DFT results

compound & space group & case & functional & result \\
\hline
Li2MgCl4 & Cmmm & on the lattice of Li2MgBr4 & RS-DDH & theoretical lowest direct band-gap energy E$_{dir}$ 8.324 eV \\
LaYAl$_{2}$O$_{6}$ & Imm2, No. 44 & at a pressure of 12 GPa & WC & theoretical lowest direct band-gap energy E$_{dir}$ 4.016 eV \\
PbCu$_{2}$SiTe$_{4}$ & I222, No. 23 & in the unit cell of BaCu$_{2}$SiTe$_{4}$ & B1WC & theoretical lowest direct band-gap energy E$_{dir}$ 1.263 eV; median optical transition energy 3.832 eV \\
AlB$_{4}$N$_{5}$ & Imm2, No. 44 & - & DFT-r2SCAN & theoretical lowest direct band-gap energy E$_{dir}$ 3.910 eV \\